magnesium zinc sulfide MgZn₃S₄ (P-43m) by DFT-PBEsol -> atomic volume 20.0 Å³/atom